Calculated properties

crystal, symmetry, system, theory, result
rhombohedral Y3VO6, R-3, (21-31) face, r2SCAN+U, CO adsorption energy (ΔE_ads) at a cationic metal or metalloid center -1.22 eV
ZrTi2, P6/mmm, -, r2SCAN, theoretical bandgap energy 0.00 eV